{"compound": "indium zinc oxide (amorphous, 5 In per 1 Zn)", "system": "In atom (bonded to 5 O; to 6 O without the defect; 3.11 Å from the defect) at interstitial H (charge -1; as a hydroxyl; nearest metals Zn at 2.5 Å, In at 2.7 Å, In at 2.9 Å, In at 2.9 Å and In at 3.1 Å)", "method": "LAK on r2SCAN geometries", "remark": "such values missed their lab check, which had only other elements; a learned potential made the glass; it may ionize in a larger cell; metals trap two of the electrons, and in HSE06 such forms are almost never as stable as charge +1; includes a lasting rearrangement of the glass", "quadrupole coupling C_Q of ¹¹⁵In [MHz]": -261}
{"compound": "wurtzite AlN", "system": "hydrogen–hafnium defect pair (H_{i}–Hf_{Al}), charge -1, spin 1/2, about C1 symmetry, nucleus: Al with 4 N at 1.88 to 1.90 Å, 3.2 Å from the atom with the most spin", "method": "HSE06", "net spin on the atom (in its Voronoi cell) [electrons]": 0.007, "net s spin on the atom (in its PAW sphere) [electrons]": 0.003, "net p spin on the atom (in its PAW sphere) [electrons]": 0.002, "net d spin on the atom (in its PAW sphere) [electrons]": 0.001}
{"compound": "F-43m CdTe containing 4.5×10²⁰ cm⁻³ of I_Te defects (3.12% of Te sites)", "system": "periodic impurity array (q = 0), undoped r2SCAN+rVV10 latt. params., w/o SOC", "method": "TASK on r2SCAN geometries", "remark": "not checked against measurements", "dopant scattering potential for electrons (rms matrix element times cell volume, between states 0.48 Å⁻¹ apart and 1.21 eV from the band edge) [eV Å³]": 3}
{"compound": "ZnInGaO4", "space_group": "R3m", "system": "P on O's site, on the 3a site with 3 Ga neighbours at a mean 1.91 Å", "method": "r2SCAN with HSE06 band edges", "remark": "a charge may not be stable; an unsure finite-size correction; the host's gap may be too narrow; this method missed its lab check", "transition level above valence band (+5/+1) [eV]": 2.14, "transition level below conduction band (+5/+1) [eV]": 0.89}
{"compound": "Al3Nb", "space_group": "I4/mmm, no. 139", "system": "magnesium diffusing by the vacancy mechanism, Al sublattice, paired with V_Al, rich limits at the elemental references or the onset of spontaneous vacancy formation, other compounds not considered", "method": "r2SCAN", "remark": "this method missed its lab check; diffusion in real samples may be far faster", "activation energy of diffusion with equilibrium vacancies (Nb-rich) [eV]": 3.00, "activation energy of diffusion with equilibrium vacancies (Al-rich) [eV]": 3.64}
{"compound": "polar orthorhombic HfO2", "space_group": "Pca21, no. 29", "system": "vacancy–titanium defect pair (VO–TiHf), charge +1, spin 1/2, on the O site with 4 Hf at a mean 2.18 Å, about C1 symmetry, nucleus: Hf with 7 O at 2.03 to 2.26 Å, 3.36 Å from the atom with the most spin", "method": "DD-PBE0 on HSE06 geometries", "remark": "hardly checked against measurements for such a metal; the electron may be partly the host's own; the isotropic part lacks core polarization", "isotropic ¹⁷⁷Hf hyperfine coupling a [MHz]": 11.0, "axial ¹⁷⁷Hf hyperfine coupling b (A∥ = a + 2b) [MHz]": -0.32}
{"compound": "bare Cu(100)", "system": "ordered monolayer of the carboxylic acid C12H25NO2 (R-COOH → RCOO* + ½ H2, R = 11-aminoundecyl), 4.51 molecules per nm², 2 per cell", "method": "rev-vdW-DF2", "number of gauche bonds in the tails [per cell]": 0, "mean number of bonds to the surface [per molecule]": 2.5, "mean bond length from the molecule's O to the surface's Cu [Å]": 2.03}
{"compound": "hydroxylated hexagonal La2O3(0001) (10.0 OH nm⁻²)", "system": "reaction O-H* + TaCl5 → O-TaCl4* + HCl (first ligand exchange), surface cell area 1.20 nm²", "method": "r2SCAN+rVV10", "remark": "the saddle covers only a later part of the step; the saddle may be that of another motion", "H-Cl distance at the transition state (a bond that the reaction forms) [Å]": 1.29, "Ta-O distance at the transition state (a bond that the reaction forms) [Å]": 1.74, "O-H distance at the transition state (a bond that the reaction breaks) [Å]": 2.53, "Ta-Cl distance at the transition state (a bond that the reaction breaks) [Å]": 5.38, "lower bound on the transition state's imaginary frequency [cm-1]": 246}
{"compound": "SiO2 on Si(110)", "system": "Si atom (bonded to 3 Si at 2.36 to 2.51 Å; 2.1 Å from the defect's centre; 8.9 Å into the Si from the interface) at a Si vacancy (charge 0; 8.6 Å into the Si from the interface) in a stack", "method": "HSE06", "remark": "one small model of the interface", "intrinsic-atomic-orbital (IAO) charge of Si (ground state) [e]": -0.02}
{"compound": "a-In–Ga–Zn–O with cation ratio In:Ga:Zn = 1:1:2", "system": "O atom (neighbours Ga at 1.87 Å (which has 4 O), Zn at 2.06 Å (5 O), In at 2.08 Å (5 O), Zn at 2.31 Å (5 O)), quenched structure 8, no defects, broadening of 1 eV, energy axis shifted so the ZnO peak matches experiment", "method": "r2SCAN with a full core hole", "remark": "such values missed their lab check; a learned potential made the glass", "onset of the O K-edge absorption (where the cross-section reaches 0.25 Mb) [eV]": 531.72, "centroid of the O K-edge absorption (over 528 to 548 eV) [eV]": 538.42, "peak energy of the O K-edge absorption (1st of 4 peaks) [eV]": 533.1, "peak energy of the O K-edge absorption (2nd of 4 peaks) [eV]": 537.1, "peak energy of the O K-edge absorption (3rd of 4 peaks) [eV]": 541.5, "peak energy of the O K-edge absorption (4th of 4 peaks) [eV]": 545.9}
{"compound": "reaction Si2Cl6* → SiCl2SiCl3* + Cl* on Si-terminated tetragonal MoSi2(112) precovered with 3.0 (Cp) per nm²", "system": "1.65 nm² surface supercell", "method": "RPBE//rev-vdW-DF2", "remark": "the layer rearranges into a higher form than its reference, and a lower one may exist; the search may have missed a lower arrangement of the layer", "energy of the transition state relative to the gas-phase reactant [eV]": 2.01}
{"compound": "O-vacancy–H complex near the SiO2/Si0.75Ge0.25(001) interface (Si0.75Ge0.25 strained to Si)", "system": "z = 1.8 Å into amorphous SiO2, with z = 0 at interface 1", "method": "HSE06", "remark": "one site in one model; its depth differs with its charge; not checked against measurements", "passivation reaction energy (negative if exothermic) exchanging atoms with H2 molecules (Fermi level at mid-gap of Si0.75Ge0.25) [eV]": 0.67}
{"compound": "diamond cubic Si", "space_group": "Fd-3m, no. 227", "system": "selenium–selenium defect pair (SeSi–SeSi), lowest-energy configuration for each charge state", "method": "HSE06", "transition level above valence band (+1/0) [eV]": 1.00, "pressure coefficient of the transition level's height above the valence band (+1/0) [meV/GPa]": -11, "pressure coefficient of the transition level's depth below the conduction band (+1/0) [meV/GPa]": -7}
{"compound": "4H-SiC", "space_group": "P63mc", "system": "As on Si's site next to Ti on Si's site, in its lowest form at each charge", "method": "HSE06", "remark": "the pair may not be bound; not checked against measurements", "lowest principal value of the elastic dipole (positive if it expands the crystal) (charge +1, Fermi level at the valence band top) [eV]": 4.7, "middle principal value of the elastic dipole (positive if it expands the crystal) (charge +1, Fermi level at the valence band top) [eV]": 12.9, "highest principal value of the elastic dipole (positive if it expands the crystal) (charge +1, Fermi level at the valence band top) [eV]": 13.2}
{"compound": "substitutional Mo on an Al site near the amorphous Al2O3/amorphous InGaZnO4 interface", "system": "0.6 Å into the amorphous Al2O3 from interface 2, at a site bonded to 4 O, Fermi level at the VBM of amorphous InGaZnO4, against bcc Mo and fcc Al", "method": "HISS", "remark": "one site in one model; includes a wider rearrangement of the stack; not converged with the cell's size; a hybrid's energy for a metal is a doubtful reference; not checked against measurements", "formation energy (charge +2) [eV]": -1.97}
{"compound": "SiH3SiH2(ad) on a Ru(10-15) slab preloaded with 1.8 acac ligands per nm²", "system": "1.69 nm² cell, acac: acetylacetonate", "method": "optB88-vdW//rev-vdW-DF2", "remark": "the same calculation in rev-vdW-DF2 missed its lab check on clean surfaces; an adsorbate has partly split; an adsorbed state may be short-lived", "formation energy (against SiH4(g) and H2(g)) [eV]": -4.03}
{"compound": "an extra S atom in amorphous TiSi", "system": "in one cell, at the highest saddle of the easiest endless path, with nearby atoms Ti 2.16, Si 2.33, Ti 2.42, Si 2.43, Ti 2.45 Å away, without zero-point energy", "method": "PBEsol on rescaled r2SCAN geometries", "remark": "not checked against measurements; for H in metallic glasses such barriers are mostly above the measured ones; a learned potential made the glass", "activation energy of permeation (per atom, from triplet S2 gas) [eV]": 0.05}
{"compound": "P occupying a lattice site of Si with additional H near the interface between a film of Si3N4 and its Si(001) substrate", "system": "1.2 angstroms inside the silicon from interface 1", "method": "HISS", "remark": "one site in one model; shallow levels aren't counted", "stable charge with the Fermi level at the VBM of Si [e]": 2, "stable charge with the Fermi level at the CBM of Si [e]": 0.00}
{"compound": "the gas-phase protolysis TaI5 + H2O2 → Ta(OOH)I4 + HI", "method": "transition-state theory with Eckart tunneling on r2SCAN-D4//ωB97X-D3(BJ)", "remark": "the same calculation in ωB97M-V missed its lab check on rates", "log10 of the rate constant in cm³ molecule⁻¹ s⁻¹ (100 °C, high-pressure limit)": -16.1, "log10 of the rate constant in cm³ molecule⁻¹ s⁻¹ (200 °C, high-pressure limit)": -15.8, "log10 of the rate constant in cm³ molecule⁻¹ s⁻¹ (300 °C, high-pressure limit)": -15.6, "log10 of the rate constant in cm³ molecule⁻¹ s⁻¹ (400 °C, high-pressure limit)": -15.3}
{"compound": "amorphous In-Ga-Zn oxide (In:Ga:Zn = 2:1:3)", "system": "O atom (bonded to 1 In and 2 Zn; 3.13 Å from the defect) at interstitial H (charge +1; as a hydroxyl; nearest metals In at 2.5 Å, Zn at 2.6 Å, In at 2.6 Å, Zn at 2.7 Å and Zn at 2.8 Å)", "method": "r2SCAN", "remark": "such values missed their lab check; a learned potential made the glass", "quadrupole coupling C_Q of ¹⁷O [MHz]": 3.98, "field-gradient asymmetry η": 0.19}
{"compound": "TaN", "space_group": "P-6m2", "system": "Be migration by the vacancy mechanism, on N's site, paired with a vacancy of N", "method": "r2SCAN", "Bader charge of Be (in the lowest state) [e]": 1.06, "magnetic moment of Be (in the lowest state) [μB]": 0.05, "relaxation volume (in the lowest state) [Å³]": 5.5, "shortest Be-Ta distance (in the lowest state) [Å]": 2.24}
{"compound": "indium gallium oxide (amorphous, 1 In per 2 Ga)", "system": "O atom (bonded to 1 In and 2 Ga; 3.89 Å from the defect) at interstitial H (charge -1; as a hydroxyl; nearest metals Ga at 2.5 Å, In at 2.7 Å, Ga at 3.1 Å, In at 3.2 Å and Ga at 3.2 Å)", "method": "r2SCAN", "remark": "not checked against measurements; a learned potential made the glass; the structure isn't a minimum in HSE06; metals trap two of the electrons, and in HSE06 such forms are almost never as stable as charge +1; includes a lasting rearrangement of the glass; without the cell's charged background, about 0.2 eV higher per unit of positive charge; with the core hole its sign may differ", "initial-state O 1s binding-energy shift (relative to its element's mean in the defect-free film) [eV]": -0.53, "initial-state O 1s binding-energy shift (relative to the same atom without the defect) [eV]": -0.30}
{"compound": "non-polar orthorhombic (Pbcn) HfO2 with Ca on 6.25% of the cation sites and W on 6.25% of the cation sites", "system": "stress-free, one quasi-random Hf28Ca2W2O64 cell", "method": "HSE06 on r2SCAN+rVV10 geometries", "remark": "not checked against measurements", "energy relative to the polar Pca21 phase [meV per formula unit]": -20.1}
{"compound": "the aqueous equilibrium [Zr(C5H7O2)(OH)3(H2O)] + C5H8O2 ⇌ [Zr(C5H7O2)2(OH)2] + 2 H2O", "system": "ligand, in any protonation state: acetylacetonate", "method": "ωB97M-V/SMD//B3LYP-D4 with no outer waters", "remark": "not checked against measurements, and ωB97M-V/SMD's mean absolute error on binding constants is 9.3 log units", "log10 of the equilibrium constant at 25 °C": 5.1, "standard Gibbs energy of reaction at 25 °C [kJ/mol]": -29.0}